Calculated properties

The vacancy–Sc complex (V<sub>O</sub>–Sc<sub>Hf</sub>) in ordered Hf<sub>0.5</sub>Zr<sub>0.5</sub>O<sub>2</sub> (space group Pc) (polar orthorhombic phase, Hf and Zr in alternate (001) planes, charge +2, spin 1/2, on the O site with 2 Hf and 1 Zr at a mean 2.11 Å, about C1 symmetry, nucleus: Zr with 7 O at 2.09 to 2.22 Å, 2.17 Å from the atom with the most spin) was studied in HSE (remark: the isotropic part is numerically unsure by about 3 MHz; the isotropic part lacks core polarization), where its ⁹¹Zr Fermi contact term A<sub>iso</sub> equals 12.1 MHz.